Computed values

crystal  symmetry  system  measured  method  remark  result
orthorhombic Ca2CdMn2O7  Cmcm, No. 63  -  -  PBE+U  -  largest on-site spin moment 3.160 Bohr magnetons
orthorhombic manganese silicon nitride  Pna21, No. 33  +1% (010) biaxial strain, out-of-plane dimension fixed  -  LAK  -  largest on-site spin moment 4.312 Bohr magnetons
cubic BiMn3F12  Im-3m, No. 229  -  -  r2SCAN meta-GGA  -  largest on-site spin moment 3.850 Bohr magnetons
monoclinic Li2MnF5  C2/c, No. 15  +1% axial strain in the [010] direction  -  TPSS  not the ground state  largest on-site spin moment 3.195 Bohr magnetons
orthorhombic YTi2Co3Si3  Amm2, No. 38  -  -  DFT (PBE)  -  largest on-site spin moment 0.000 Bohr magnetons
Rb2MnSe2  Ibam  +3.6% shear strain between [010] and [100]  -  DFT-LDA  -  largest on-site spin moment 4.624 Bohr magnetons
triclinic CsRb2CoF6  P-1, No. 2  -  -  r2SCAN meta-GGA  -  largest on-site spin moment 3.240 Bohr magnetons
tetragonal La2CoAlO6  P4/mmm, No. 123  -  -  DFT (PBE)  doubtful  largest on-site spin moment 1.056 Bohr magnetons
orthorhombic GdCo2Ge  Pnma, No. 62  -  -  PBE+U  -  largest on-site spin moment 6.980 Bohr magnetons
orthorhombic MgMn2Se3  Cmcm, No. 63  +3% isotropic strain within the (001) plane  -  DFT (PBEsol)  -  largest on-site spin moment 4.573 Bohr magnetons
orthorhombic GdY2Zn4Sn4  Immm, No. 71  -  -  PBE+U  -  largest on-site spin moment 6.960 Bohr magnetons
monoclinic CsCrP2Se7  C2, No. 5  -0.5% axial strain in the [100] direction  -  DFT (PBE)  -  largest on-site spin moment 2.843 Bohr magnetons; strain-induced change in total energy 0.109 meV per atom; longitudinal stress in uniaxial tension (+) or compression (−) -0.203 GPa
ilmenite-type MnNiO3  -  +1.5% axial strain in the [1-100] direction  unstrained MnNiO3 (R-3): ordered moment 2.2 μB (for Mn, neutron diffraction)  PW91  not the ground state  largest on-site spin moment 2.909 Bohr magnetons
trigonal gadolinium scandate  P3m1, No. 156  -  -  DFT-LDA  -  largest on-site spin moment 6.765 Bohr magnetons
cubic MgCdCr4Se8  F-43m, No. 216  FM  -  DFT (PBEsol)  -  largest on-site spin moment 2.800 Bohr magnetons
tetragonal FeGa2Te4  P-42m, No. 111  -  -  r2SCAN+rVV10  -  largest on-site spin moment 3.313 Bohr magnetons